{"compound": "a single Na adatom on W(100)", "method": "RPBE", "remark": "the same calculation in r2SCAN+rVV10 missed its lab check on metal adatoms", "adsorption energy relative to the free atom (negative = bound) [eV]": -1.850}
{"compound": "reaction HfCpCl3* → Hf(cyclo[CCHCHCHCH])Cl3* + H* on Hf/N-terminated HfN(100)", "method": "harmonic transition-state theory on optB88-vdW//rev-vdW-DF2", "remark": "the same calculation in rev-vdW-DF2 missed its lab check on barriers", "log10(kf/s⁻¹) at 200 °C": 3.4, "log10(kf/s⁻¹) at 300 °C": 5.0, "log10(kf/s⁻¹) at 400 °C": 6.1, "base-10 logarithm of the per-site reverse rate constant in s⁻¹ at 300 °C and unit coverages": -4.2, "log10 of the reaction probability per incident gas molecule at 300 °C": 0.0}
{"compound": "Mo atom inserted into amorphous Hf2Si2O5N2", "system": "Fermi level at mid-gap", "method": "r²SCAN", "remark": "not checked against measurements; a learned potential made the glass", "charge state with the lowest formation energy [e]": 2}
{"compound": "a Si vacancy near the interface of Si3N4 on Si(001)", "system": "3.8 Å into the Si from interface 1, at a site bonded to 4 Si", "method": "r²SCAN", "remark": "one site in one model; the defect moves or rebonds away from this site; includes a wider rearrangement of the stack; the carrier is trapped on other atoms nearby; its rebonding leaves an atom further out short of a bond; not converged with the cell's size; the same calculation in HSE06 missed its lab check", "U_eff = E(q+1) + E(q−1) − 2E(q) at q = 0 [eV]": 0.44, "U_eff = E(q+1) + E(q−1) − 2E(q) at q = -1 [eV]": 0.37}
{"compound": "fully strained Si0.5Ge0.5 on Si(001)", "system": "Ge atom (bonded to 2 Si at 2.40 Å and 1 Ge at 2.58 Å; 2.1 Å from the defect's centre; 2.1 Å into the Si0.5Ge0.5 from the interface) at a Ge vacancy (charge 0; 0.7 Å into the Si0.5Ge0.5 from the interface) in a stack", "method": "HSE06 ΔSCF", "remark": "atoms' shifts narrowly missed their lab check; one small model of the interface; includes a wider rearrangement of the stack; atoms move off their sites", "Ge 2p CLS vs. the same atom with the defect absent [eV]": -0.04}
{"compound": "Ru(0001) with a (2×2) O adlayer at quarter-monolayer coverage in hcp hollows", "system": "gain peak (mostly the umbrella of CH3 bonded to Ru) in the infrared difference spectrum (after less before, reacting groups only, field normal to the surface, 20 cm-1 line width) of the step InMe3 → InMe2* + Me*, 1.0 nm² cell", "method": "r²SCAN+rVV10", "remark": "such values missed their lab check in r2SCAN+rVV10; the product may have lower forms", "harmonic frequency [cm⁻¹]": 1086}
{"compound": "mono-F-terminated Si(111), one F per top-layer Si", "system": "etch step ClF(g) → Cl (on the site's own Si) + F (on the site's own Si), with the surface's Si-Si (the named bond) and Si-F parted, and Si-F formed (the first reaction of ClF near the Si-Si back bond of (*Si)3SiF), 1.15 nm² cell", "method": "HSE06-D3(BJ)//r²SCAN+rVV10 with a CCSD(T) cluster correction", "remark": "r2SCAN+rVV10 missed its lab check on barriers; another bond may react more easily", "activation energy from the adsorbed state [eV]": 0.92, "energy of the TS referenced to the separated reactants [eV]": 0.84, "Eb,rev [eV]": 4.70, "Ea,overall (largest rise from any state to a later one) [eV]": 0.92}
{"compound": "the aqueous cleavage of the Si-N bond of SiF3-N(SiH3)2 (a cluster model of silicon nitride) by F⁻", "system": "1 further explicit water, etchant at 1 mol/L, associative path", "method": "ωB97M-V/C-PCM//B3LYP-D4", "remark": "this method missed its lab check; the change with temperature is unreliable; with so few waters the barrier may be far off; ωB97M-V's Si-N barriers are far below those from measured etch rates", "log₁₀(k_TST/s⁻¹) per bond (80 °C, [etchant] = 1 M)": 2.1}
{"compound": "rutile SnO2", "space_group": "P42/mnm", "system": "Zn on Sn's site, charge -1, spin 1/2, about Cs symmetry, nucleus: Zn with 6 O at 2.01 to 2.28 Å, part of the defect, 2.28 Å from the atom with the most spin", "method": "DD-PBE0 on HSE06 geometries", "remark": "the isotropic part lacks core polarization", "isotropic hyperfine coupling constant of ⁶⁷Zn [MHz]": -4.53, "⁶⁷Zn dipolar hyperfine coupling T (A∥ = a_iso + 2T) [MHz]": -0.20}
{"compound": "MgO (magnesia)", "space_group": "Fm-3m, no. 225", "system": "point defect V_{O}, net spin 0 μB at charge +2 and 1 μB at charge +1", "method": "r²SCAN", "remark": "such values missed their lab check", "luminescence band width at 0 K for capture of an electron by the defect with charge +2 [eV]": 0.69}
{"compound": "amorphous Si3N4 with 4.3 NH2 and 4.3 NH per nm²", "system": "etch step (*N)2SiF2 + HF(g) → (*N)SiF3 + *NH (HF breaking the Si-N back bond; once the site has reacted with 1 HF), at the Si that starts bonded to F at 1.59, F at 1.60, N at 1.72 and N at 1.73 Å, whose 1.72 Å bond breaks, 1.16 nm² cell", "method": "RPBE//r²SCAN+rVV10", "remark": "not checked against measurements; its edge-sharing tetrahedra may be unusually reactive; one patch of a glass that a learned potential made; one site of one small amorphous model; the surface is metastable, as it has a lower form", "relative energy of the product (separated reactants = 0) [eV]": -0.64}
{"compound": "amorphous mixed oxide of indium, gallium and zinc in the atomic proportions 2:1:3", "system": "O atom (bonded to 1 In and 2 Ga; 3.99 Å from the defect) at an O vacancy holding one H (charge -1; as H on metal; the missing O was bonded to 1 In and 3 Zn; nearest metals In at 1.6 Å, Zn at 2.0 Å, Zn at 2.0 Å, Zn at 2.2 Å and Zn at 3.1 Å)", "method": "LAK on r²SCAN geometries", "remark": "such values missed their lab check; a learned potential made the glass; it may ionize in a larger cell; metals trap two of the electrons, and in HSE06 such forms are almost never as stable as charge +1", "¹⁷O QCC (C_Q) [MHz]": 4.53}